cubic tantalum carbide [Fm-3m, no. 225] (under [100] uniaxial tensile stress) was studied in r2SCAN meta-GGA (remark: past the first instability in r2SCAN), where its bond distance r_Ta–C (bond with the largest elongation, ε_tensile = 5%) equals 2.342 angstrom.